Simulation summary

Compound, Space group, Case, Functional, Remark, Result
ordered Hf0.5Zr0.5N(11-20) surface, "P-6m2, hexagonal", 9.5 Å film, GGA-PBEsol, -, "near-Fermi-level density of states (DOS, window half-width ≈ 0.2 eV) 0.511 states/eV per atom"
intermetallic Cu4Al(10-11) surface, "R-3m, rhombohedral", 4.5 Å film, DFT-LDA, -, "near-Fermi-level density of states (DOS, window half-width ≈ 0.2 eV) 0.319 states/eV per atom"
titanium niobium nitride Ti5NbN6, "C2/m, monoclinic", "(100) slab, 4.5 Å film", GGA-PBE, doubtful, "near-Fermi-level density of states (DOS, window half-width ≈ 0.2 eV) 0.519 states/eV per atom"
Mo2Cr, I4/mmm, -, rVV10, -, "near-Fermi-level density of states (DOS, window half-width ≈ 0.2 eV) 0.714 states/eV per atom; mean Fermi speed 5.657 10⁵ m/s"